r2SCAN+D3(BJ) run on triclinic C4H9NO2Se (space group P-1), uniaxially strained by -1% along [010] finished: volume = 9 Å³ per atom
PBEsol run on orthorhombic HfSc2Pt2Ag3 (space group Amm2), at 10 GPa finished: volume = 17 Å³ per atom
GAM run on tetragonal Ti2Pd5Cu (space group I4/mmm) finished: volume = 15 Å³ per atom
PBEsol run on triclinic Mg3HgZn2S6 (space group P1), P1 site ordering, fraction of unlike pairs = 47% finished: volume = 22 Å³ per atom
SOGGA11 run on hexagonal Zr2FeAl3 (space group P63/mmc) (remark: not the ground state) finished: volume = 17 Å³ per atom
r²SCAN run on orthorhombic In3PAs2 (space group Imm2) finished: volume = 28 Å³ per atom
PBEsol run on orthorhombic Ni6Cu2Zn (space group Fmmm) finished: volume = 11 Å³ per atom
r2SCAN+rVV10 run on Pt5GeP (space group P4/mmm) finished: volume = 15 Å³ per atom
PET-OMat-S (machine-learned potential) run on orthorhombic CaLaCu2Si4 (space group Amm2) finished: volume = 18 Å³ per atom
r²SCAN run on orthorhombic AgMnTiTe4 (space group Imma) finished: volume = 28 Å³ per atom
r²SCAN run on HfInTe2 (space group R-3m) finished: volume = 34 Å³ per atom
rev-vdW-DF2 run on monoclinic InNbS3 (space group P21/m), (100) biaxial strain, ε = +1% finished: volume = 20 Å³ per atom